[PBE+D3(BJ)] trigonal TiTaSnS6 (space group P3m1), 4 GPa: volume = 18.3 Å³/atom